Crystal  Space group  System  Functional  Remark  Result
bixbyite In2O3  -  tin-vacancy pair (Sn_In–Va_In), on In bonded to 6 O at 2.18 Å on average and In bonded to 6 O at 2.19 Å on average, magnetization 1 μB per cell at charge +1 and 0 μB per cell at charge 0  r2SCAN  one charge is never the lowest (negative U); a lower electronic state was found; the host also self-traps holes; from an extrapolated curve; such barriers missed their lab check, and real ones can be far lower  classical hole-capture energy barrier from the crossing of the configuration-coordinate curves, initial charge 0 0.00 eV
GaP  -  gallium-on-phosphorus antisite defect, M_tot = 1 μ_B at q = -1, M_tot = 0 μ_B at q = -2  HSE06  from an extrapolated curve; such barriers missed their lab check, and real ones can be far lower  classical hole-capture energy barrier from the crossing of the configuration-coordinate curves, initial charge -2 1.36 eV
β-Si3N4  -  boron-vacancy pair (B_Si–Va_N), N site in a shell of 3 Si, mean radius 1.73 Å, charge states +1 and 0 with net moments of 1 μB and 0 μB respectively  HISS  one charge is never the lowest (negative U); from an extrapolated curve; such barriers missed their lab check, and real ones can be far lower  classical electron capture barrier at charge +1 from the configuration coordinate diagram 2.17 eV
InP  -  substitutional silver impurity at the indium site, M_tot = 2 μ_B at q = 0, M_tot = 1 μ_B at q = -1  HSE06  from an extrapolated curve; such barriers missed their lab check, and real ones can be far lower  classical electron capture barrier at charge 0 from the configuration coordinate diagram 1.44 eV; classical hole-capture energy barrier from the crossing of the configuration-coordinate curves, initial charge -1 0.15 eV
corundum (Al2O3)  -  carbon-vacancy pair (C_Al–Va_O), total spin moment of 1 μB in the -2 charge state and 0 μB in the -3 charge state, with a metastable structure in the -2 charge state  DD-r2SCAN  it has rearranged away from the named sites; the same atoms are lower as another defect; one charge is never the lowest (negative U); a lower electronic state was found; the carrier changes its orbital on the way; one vibration describes it poorly; such barriers missed their lab check, and real ones can be far lower  classical electron capture barrier at charge -2 from the configuration coordinate diagram 0.30 eV
α-quartz GeO2  P3121  Mg on Ge's site, net spin 0 μB at charge 0 and 1 μB at charge -1, in a metastable form at charge 0  DD-r2SCAN  it has rearranged away from the named sites; a lower electronic state was found; one vibration describes it poorly; from an extrapolated curve; such barriers missed their lab check, and real ones can be far lower  classical electron capture barrier at charge 0 from the configuration coordinate diagram 0.00 eV; electron capture barrier from Marcus theory (initial charge state 0) 0.04 eV; Marcus activation energy for hole capture by the defect in charge state -1 0.10 eV
ZnGaInO4  No. 10  aluminum-vacancy pair (Al_Zn–Va_Zn), ordered cation arrangement, net magnetization 1 μB (q = 0), 0 μB (q = -1)  r2SCAN  one charge is never the lowest (negative U); such barriers missed their lab check, and real ones can be far lower  classical electron capture barrier at charge 0 from the configuration coordinate diagram 0.59 eV
ZnSe  -  substitutional copper impurity at the zinc site, M_tot = 1 μ_B at q = 0, M_tot = 0 μ_B at q = -1  HISS  from an extrapolated curve; such barriers missed their lab check, and real ones can be far lower  classical hole-capture energy barrier from the crossing of the configuration-coordinate curves, initial charge -1 0.34 eV
rutile SnO2  No. 136  substitutional chromium impurity at the tin site, M_tot = 2 μ_B at q = 0, M_tot = 3 μ_B at q = -1  r2SCAN  such barriers missed their lab check, and real ones can be far lower  classical electron capture barrier at charge 0 from the configuration coordinate diagram 0.02 eV; electron capture barrier from Marcus theory (initial charge state 0) 0.02 eV; classical hole-capture energy barrier from the crossing of the configuration-coordinate curves, initial charge -1 0.12 eV; Marcus activation energy for hole capture by the defect in charge state -1 0.10 eV
Si  -  tin-tellurium pair (Sn_Si–Te_Si), M_tot = 0 μ_B at q = +2, M_tot = 1 μ_B at q = +1  DD-r2SCAN  such barriers missed their lab check, and real ones can be far lower  classical hole-capture energy barrier from the crossing of the configuration-coordinate curves, initial charge +1 1.84 eV
4H-SiC  -  phosphorus-phosphorus pair (P_C–P_Si), C_h–Si_k site pair, total magnetization 0 μ_B (q = +2) and 1 μ_B (q = +1)  DD-r2SCAN  one charge is never the lowest (negative U); the pair isn't bound at some charges; from an extrapolated curve; such barriers missed their lab check, and real ones can be far lower  classical electron capture barrier at charge +2 from the configuration coordinate diagram 0.11 eV; electron capture barrier from Marcus theory (initial charge state +2) 0.02 eV; Marcus activation energy for hole capture by the defect in charge state +1 1.41 eV
cubic Sc2O3  No. 206  substitutional aluminum impurity at the scandium site, at the Sc site with 6 O neighbors (average distance 2.12 Å), spin moment 1 μB in the +1 charge state and 0 μB in the 0 charge state, with the 0 charge state in a metastable structure  HSE06  from an extrapolated curve; such barriers missed their lab check, and real ones can be far lower  classical hole-capture energy barrier from the crossing of the configuration-coordinate curves, initial charge 0 0.07 eV; Marcus activation energy for hole capture by the defect in charge state 0 0.06 eV
ZrHfO4  No. 7  nitrogen at an interstitial site, total spin moment of 1 μB in the +2 charge state and 0 μB in the +1 charge state, with a metastable structure in the +1 charge state  r2SCAN  such barriers missed their lab check, and real ones can be far lower  classical electron capture barrier at charge +2 from the configuration coordinate diagram 0.80 eV
AlN  -  substitutional phosphorus impurity at the aluminum site, total spin moment of 1 μB in the +1 charge state and 0 μB in the 0 charge state, with a metastable structure in the 0 charge state  DD-r2SCAN  one charge is never the lowest (negative U); one vibration describes it poorly; from an extrapolated curve; such barriers missed their lab check, and real ones can be far lower  classical hole-capture energy barrier from the crossing of the configuration-coordinate curves, initial charge 0 1.62 eV
Ge  -  aluminum-indium pair (Al_Ge–In_Ge), M_tot = 0 μ_B at q = 0, M_tot = 1 μ_B at q = -1  DD-r2SCAN  the pair isn't bound at some charges; from an extrapolated curve; such barriers missed their lab check, and real ones can be far lower  classical electron capture barrier at charge 0 from the configuration coordinate diagram 0.42 eV
monoclinic ZrO2  P21/c  Sb on Zr's site, net spin 0 μB at charge +1 and 1 μB at charge 0  r2SCAN  one charge is never the lowest (negative U); from an extrapolated curve; such barriers missed their lab check, and real ones can be far lower  classical electron capture barrier at charge +1 from the configuration coordinate diagram 0.01 eV
monoclinic HfO2  No. 14  hafnium–oxygen divacancy (Va_Hf–Va_O), at the O site with 3 Hf neighbors (average distance 2.08 Å), spin moment 0 μB in the -2 charge state and 1 μB in the -3 charge state, with the -3 charge state in a metastable structure  r2SCAN  the host also self-traps holes; such barriers missed their lab check, and real ones can be far lower  classical hole-capture energy barrier from the crossing of the configuration-coordinate curves, initial charge -3 2.12 eV
sinoite (Si2N2O)  -  substitutional scandium impurity at the silicon site, M_tot = 2 μ_B at q = +1, M_tot = 1 μ_B at q = 0  HISS  such barriers missed their lab check, and real ones can be far lower  classical hole-capture energy barrier from the crossing of the configuration-coordinate curves, initial charge 0 0.08 eV
beta-Ga2O3  No. 12  substitutional gold impurity at the gallium site, Ga site in a shell of 6 O, mean radius 2.00 Å, charge states +1 and 0 with net moments of 1 μB and 0 μB respectively  r2SCAN  such barriers missed their lab check, and real ones can be far lower  classical electron capture barrier at charge +1 from the configuration coordinate diagram 0.06 eV; electron capture barrier from Marcus theory (initial charge state +1) 0.09 eV
GaN  -  iron-germanium pair (Fe_Ga–Ge_Ga), M_tot = 5 μ_B at q = +1, M_tot = 4 μ_B at q = 0  HSE06  such barriers missed their lab check, and real ones can be far lower  classical electron capture barrier at charge +1 from the configuration coordinate diagram 0.12 eV; electron capture barrier from Marcus theory (initial charge state +1) 0.11 eV; classical hole-capture energy barrier from the crossing of the configuration-coordinate curves, initial charge 0 1.25 eV; Marcus activation energy for hole capture by the defect in charge state 0 1.27 eV
anatase TiO2  -  substitutional vanadium impurity at the titanium site, M_tot = 0 μ_B at q = +1, M_tot = 1 μ_B at q = 0  HISS  the carrier changes its orbital on the way; the host also self-traps holes; such barriers missed their lab check, and real ones can be far lower  classical hole-capture energy barrier from the crossing of the configuration-coordinate curves, initial charge 0 0.47 eV; Marcus activation energy for hole capture by the defect in charge state 0 0.19 eV
rhombohedral AlLaO3  No. 167  vacant oxygen site, M_tot = 0 μ_B at q = +2, M_tot = 1 μ_B at q = +1  r2SCAN  from an extrapolated curve; such barriers missed their lab check, and real ones can be far lower  classical electron capture barrier at charge +2 from the configuration coordinate diagram 0.05 eV
zinc-blende CdTe  F-43m  Au on Cd's site, net spin 1 μB at charge 0 and 0 μB at charge -1  DD-r2SCAN  such barriers missed their lab check, and real ones can be far lower  classical electron capture barrier at charge 0 from the configuration coordinate diagram 1.78 eV; electron capture barrier from Marcus theory (initial charge state 0) 2.45 eV; Marcus activation energy for hole capture by the defect in charge state -1 0.19 eV
tetragonal TiSrO3  -  substitutional cadmium impurity at the titanium site, M_tot = 0 μ_B at q = 0, M_tot = 1 μ_B at q = -1  HSE06  one charge is never the lowest (negative U); one vibration describes it poorly; depends on the cell's size; may include a distortion of the host itself; such barriers missed their lab check, and real ones can be far lower  classical electron capture barrier at charge 0 from the configuration coordinate diagram 0.25 eV
C  No. 227  nitrogen–vacancy centre (N_C–Va_C), M_tot = 2 μ_B at q = -1, M_tot = 1 μ_B at q = -2  r2SCAN  such barriers missed their lab check, and real ones can be far lower  classical electron capture barrier at charge -1 from the configuration coordinate diagram 0.01 eV
GaAs  -  substitutional copper impurity at the gallium site, M_tot = 2 μ_B at q = 0, M_tot = 1 μ_B at q = -1  DD-r2SCAN  from an extrapolated curve; such barriers missed their lab check, and real ones can be far lower  classical hole-capture energy barrier from the crossing of the configuration-coordinate curves, initial charge -1 0.21 eV
low quartz (SiO2)  -  tin-hydrogen pair (Sn_Si–H_i), M_tot = 1 μ_B at q = 0, M_tot = 0 μ_B at q = -1  r2SCAN  it has rearranged away from the named sites; the carrier changes its orbital on the way; such barriers missed their lab check, and real ones can be far lower  classical electron capture barrier at charge 0 from the configuration coordinate diagram 0.83 eV; electron capture barrier from Marcus theory (initial charge state 0) 0.34 eV; Marcus activation energy for hole capture by the defect in charge state -1 0.64 eV
AlAs  -  vacant arsenic site, M_tot = 0 μ_B at q = +1, M_tot = 1 μ_B at q = 0  r2SCAN  one charge is never the lowest (negative U); the carrier changes its orbital on the way; from an extrapolated curve; such barriers missed their lab check, and real ones can be far lower  classical electron capture barrier at charge +1 from the configuration coordinate diagram 0.02 eV; classical hole-capture energy barrier from the crossing of the configuration-coordinate curves, initial charge 0 0.20 eV
ZnO  -  substitutional carbon impurity at the oxygen site, M_tot = 2 μ_B at q = 0, M_tot = 1 μ_B at q = -1  r2SCAN  the carrier changes its orbital on the way; one charge would lose its carrier to a band; such barriers missed their lab check, and real ones can be far lower  classical electron capture barrier at charge 0 from the configuration coordinate diagram 0.16 eV; electron capture barrier from Marcus theory (initial charge state 0) 0.16 eV; Marcus activation energy for hole capture by the defect in charge state -1 0.24 eV
MgO  -  substitutional copper impurity at the magnesium site, M_tot = 2 μ_B at q = +1, M_tot = 1 μ_B at q = 0  r2SCAN  from an extrapolated curve; such barriers missed their lab check, and real ones can be far lower  classical electron capture barrier at charge +1 from the configuration coordinate diagram 2.46 eV; classical hole-capture energy barrier from the crossing of the configuration-coordinate curves, initial charge 0 0.01 eV
hexagonal La2O3  -  substitutional nitrogen impurity at the oxygen site, M_tot = 2 μ_B at q = +3, M_tot = 1 μ_B at q = +2  DD-r2SCAN  one charge is never the lowest (negative U); the host also self-traps holes; such barriers missed their lab check, and real ones can be far lower  classical hole-capture energy barrier from the crossing of the configuration-coordinate curves, initial charge +2 0.09 eV; Marcus activation energy for hole capture by the defect in charge state +2 0.08 eV
fluorite CaF2  -  fluorine self-interstitial, M_tot = 1 μ_B at q = 0, M_tot = 0 μ_B at q = -1  HSE06  such barriers missed their lab check, and real ones can be far lower  classical electron capture barrier at charge 0 from the configuration coordinate diagram 1.57 eV